With DFT-r2SCAN, we obtain for MgCd$_3$Te$_4$ (Pmm2, orthorhombic) (+1.2% [001]/[010] shear strain) a softest optical mode frequency at q = 0 (negative if unstable) of 33.82 cm^-1. Calculations on KIn$_2$F$_7$ (Cmmm, orthorhombic) with PET-MAD-S 1.6 (machine-learned potential) yield a softest optical mode frequency at q = 0 (negative if unstable) of 59.62 cm^-1. With DFT-PBEsol, we obtain for WTiSi$_4$ (P4/nmm, tetragonal) a softest optical mode frequency at q = 0 (negative if unstable) of 100.8 cm^-1, a basal-plane ρ$_e$-ph at 300 K of 26.27 μΩ-cm, a phonon resistivity ρ$_{ph}$ parallel to c at T = 300 K of 73.26 μΩ-cm, a λ$_e$-ph of 0.650 and an electron mean free path at 300 K of 9.024 nm. With DFT-r2SCAN, we obtain for Hg3S2Se (P63mc) a softest optical mode frequency at q = 0 (negative if unstable) of 15.17 cm^-1. With PET-MAD-S 1.6 (machine-learned potential), we obtain for La$_3$AlO (Pm$\bar{3}$m, cubic) (+1.12% [110]/[001] shear strain) a softest optical mode frequency at q = 0 (negative if unstable) of 70.89 cm^-1. Calculations on LiVPd$_2$ (P4/mmm, tetragonal) with DFT-HSE06 yield a softest optical mode frequency at q = 0 (negative if unstable) of 94.64 cm^-1. With DFT-PBEsol, we obtain for CaLaSi$_2$ (Cmcm, orthorhombic) a softest optical mode frequency at q = 0 (negative if unstable) of 106.0 cm^-1, a λ$_e$-ph of 0.321 and an electron mean free path at 300 K of 5.857 nm. Calculations on Pb$_4$SSe$_2$Te (R3m, rhombohedral) ((11$\bar{2}$0) in-plane biaxial strain of +3%, no out-of-plane cell relaxation) with DFT-HSE06 yield a softest optical mode frequency at q = 0 (negative if unstable) of 30.15 cm^-1.